Computed values

When a Cl atom (bonded to S; accepting an H bond from O; one of 2 alike) of intact adsorbed SOCl2 on amorphous HfO2 bearing 6.7 OH groups per square nanometer (coverage 0.84 × 10¹⁴ cm⁻²) is calculated with r2SCAN ΔSCF on r2SCAN+rVV10 geometries (remark: not checked against measurements; one small patch, and a learned potential made the glass; at best metastable, as a reacted form is lower), the Cl 2p3/2 CLS in the initial-state approximation, relative to Cl bonded to S in isolated SOCl2 molecules is -0.31 eV.